Calculated properties

## Pt (Fm-3m), A-type step on the (111) surface, unreconstructed, one layer high
RPBE on rescaled PBEsol geometries results
remark: not checked against measurements; not resolved from the numerical error
step-step interaction coefficient A (energy per unit length A/w², terrace width w): 649 meV Å